Calculated properties

DFT (r2SCAN) run on Mg3SeTe2 (010) surface [Cc], 6.7 Å thick layer finished: CBM depth below vacuum = 3.0 eV
hybrid DFT (HSE06) run on VOF (vanadium(III) oxyfluoride) [Pnma], (100) facet, 10.5 Å thick layer finished: CBM depth below vacuum = 3.1 eV
MS1 run on Mg2V2O7 [C2/m], (110) surface, 10.1 Å film finished: CBM depth below vacuum = 4.3 eV
WC run on BeCdSe2 [Pmn21], (100) surface, 11.7 Å film finished: CBM depth below vacuum = 3.8 eV